We ran r2SCAN meta-GGA on recoil-free γ-ray resonance absorption by iridium-193 in tetragonal SrTa2Ir2 in #139 and found that its QS(Ir) is -4.06 mm/s, its iridium electric field gradient (V_zz) is -26.3 ×10²¹ V/m² and its electric field gradient asymmetry η at the iridium nucleus is 0.00. We ran r2SCAN meta-GGA on recoil-free γ-ray resonance absorption by iridium-193 in tetragonal CaIrPtGa2 in #129 and found that its QS(Ir) is -2.28 mm/s, its iridium electric field gradient (V_zz) is -14.8 ×10²¹ V/m² and its electric field gradient asymmetry η at the iridium nucleus is 0.00. When recoil-free γ-ray resonance absorption by gold-197 in monoclinic AgAuF4 in #15 is calculated with r2SCAN+rVV10, the QS(Au) is -2.07 mm/s, the gold electric field gradient (V_zz) is -18.8 ×10²¹ V/m² and the electric field gradient asymmetry η at the gold nucleus is 0.48. When recoil-free γ-ray resonance absorption by gold-197 in tetragonal La4AuIn3 in #123 is calculated with r2SCAN meta-GGA, the QS(Au) is 0.54 mm/s, the gold electric field gradient (V_zz) is 5.09 ×10²¹ V/m² and the electric field gradient asymmetry η at the gold nucleus is 0.00. We ran r2SCAN+rVV10 on recoil-free γ-ray resonance absorption by gold-197 in triclinic C9H6AuClN3PS3 in #2 and found that its QS(Au) is -5.94 mm/s, its gold electric field gradient (V_zz) is -55.7 ×10²¹ V/m² and its electric field gradient asymmetry η at the gold nucleus is 0.18. We ran r2SCAN meta-GGA on recoil-free γ-ray resonance absorption by gold-197 in tetragonal RuAuZn2 in #123 and found that its QS(Au) is -2.39 mm/s, its gold electric field gradient (V_zz) is -22.6 ×10²¹ V/m² and its electric field gradient asymmetry η at the gold nucleus is 0.00. We ran r2SCAN meta-GGA on the 197Au Mössbauer spectrum of La2AuGa3 in Pmm2 and found that its QS(Au) is 4.52 mm/s, its gold electric field gradient (V_zz) is 42.0 ×10²¹ V/m² and its electric field gradient asymmetry η at the gold nucleus is 0.29. When recoil-free γ-ray resonance absorption by gold-197 in orthorhombic Sc4AuSnN in #63 is calculated with r2SCAN meta-GGA, the QS(Au) is 4.16 mm/s, the gold electric field gradient (V_zz) is 38.9 ×10²¹ V/m² and the electric field gradient asymmetry η at the gold nucleus is 0.23. We ran r2SCAN+rVV10 on recoil-free γ-ray resonance absorption by gold-197 in orthorhombic BaAu2AlSe4 in #23 and found that its QS(Au) is -2.32 mm/s, its gold electric field gradient (V_zz) is -21.8 ×10²¹ V/m² and its electric field gradient asymmetry η at the gold nucleus is 0.12. When the 193Ir Mössbauer spectrum of Zr4FeIr in I422 is calculated with r2SCAN meta-GGA, the QS(Ir) is -2.76 mm/s, the iridium electric field gradient (V_zz) is -17.9 ×10²¹ V/m² and the electric field gradient asymmetry η at the iridium nucleus is 0.00. When recoil-free γ-ray resonance absorption by gold-197 in hexagonal Mg6PtAu2 in #189 is calculated with r2SCAN meta-GGA, the QS(Au) is 0.37 mm/s, the gold electric field gradient (V_zz) is 3.44 ×10²¹ V/m² and the electric field gradient asymmetry η at the gold nucleus is 0.00. We ran r2SCAN meta-GGA on the 197Au Mössbauer spectrum of KAuSn3 in I4mm and found that its QS(Au) is -0.92 mm/s, its gold electric field gradient (V_zz) is -8.66 ×10²¹ V/m² and its electric field gradient asymmetry η at the gold nucleus is 0.00. When recoil-free γ-ray resonance absorption by gold-197 in hexagonal Cs3AuPo in #176 is calculated with r2SCAN+rVV10, the QS(Au) is -5.67 mm/s, the gold electric field gradient (V_zz) is -53.5 ×10²¹ V/m² and the electric field gradient asymmetry η at the gold nucleus is 0.00. We ran r2SCAN meta-GGA on the 197Au Mössbauer spectrum of MgMnAu2 in P4/mmm and found that its QS(Au) is -1.03 mm/s, its gold electric field gradient (V_zz) is -9.27 ×10²¹ V/m² and its electric field gradient asymmetry η at the gold nucleus is 0.52. When the 193Ir Mössbauer spectrum of Sc4IrPd2Zn in R-3m is calculated with r2SCAN meta-GGA, the QS(Ir) is 0.35 mm/s, the iridium electric field gradient (V_zz) is 2.26 ×10²¹ V/m² and the electric field gradient asymmetry η at the iridium nucleus is 0.00. When recoil-free γ-ray resonance absorption by iridium-193 in monoclinic NbIr in #11 is calculated with r2SCAN meta-GGA, the QS(Ir) is 1.33 mm/s, the iridium electric field gradient (V_zz) is 7.70 ×10²¹ V/m² and the electric field gradient asymmetry η at the iridium nucleus is 0.89.